Formula, Space group, Case, Functional, Result
LaBiCu2O2Te2, No. 99, using the LaYCu2O2Te2 cell parameters, PBEsol, frequency of the lowest Γ-point optical mode (negative values denote imaginary frequencies) 43.43 1/cm
LaIrCuZn, R3m, on the lattice of SrIrCuZn, HSE06, frequency of the lowest Γ-point optical mode (negative values denote imaginary frequencies) 62.02 1/cm
sulfurous anhydride, No. 19, pressure: 4 GPa, vdW-DF-C09, frequency of the lowest Γ-point optical mode (negative values denote imaginary frequencies) 91.08 1/cm
TaZr3CN3, No. 99, -, PBEsol, frequency of the lowest Γ-point optical mode (negative values denote imaginary frequencies) 118.6 1/cm
NiAuSn, No. 139, -, HSE06, frequency of the lowest Γ-point optical mode (negative values denote imaginary frequencies) 60.89 1/cm
CaAgGaTe3, No. 8, -, PET-MAD-S 1.6 (machine-learned potential), frequency of the lowest Γ-point optical mode (negative values denote imaginary frequencies) 29.29 1/cm
Rb2CaCd2Te4, C2/m, -, r²SCAN, frequency of the lowest Γ-point optical mode (negative values denote imaginary frequencies) 41.74 1/cm; ε_∞ (isotropic average) 5.312; long-wavelength refractive index n_∞ averaged over polarisation directions 2.305
LaYO2Te, No. 107, -, LDA, frequency of the lowest Γ-point optical mode (negative values denote imaginary frequencies) 79.09 1/cm
MnMgC2O6, No. 148, -, HSE06, frequency of the lowest Γ-point optical mode (negative values denote imaginary frequencies) 178.1 1/cm
SrRuTeO6, No. 149, pressure: 20 GPa, HSE06, frequency of the lowest Γ-point optical mode (negative values denote imaginary frequencies) 97.24 1/cm
Ba5Sb2OSe, No. 123, -, PBEsol, frequency of the lowest Γ-point optical mode (negative values denote imaginary frequencies) -90.09 1/cm
Ta5TiN6, Imm2, -, PET-MAD-S 1.6 (machine-learned potential), frequency of the lowest Γ-point optical mode (negative values denote imaginary frequencies) 151.6 1/cm
AuAlSSe, Pm, -, rVV10, frequency of the lowest Γ-point optical mode (negative values denote imaginary frequencies) 47.75 1/cm
SrCo2Si2, No. 139, using the SrCo2Ge2 cell parameters, PBEsol, frequency of the lowest Γ-point optical mode (negative values denote imaginary frequencies) 142.8 1/cm
hexagonal GaTe, P63/mmc, -, rVV10, frequency of the lowest Γ-point optical mode (negative values denote imaginary frequencies) 17.03 1/cm
BaNbCuAs2, No. 119, -, MACE-MPA-0 (machine-learned potential), frequency of the lowest Γ-point optical mode (negative values denote imaginary frequencies) 68.10 1/cm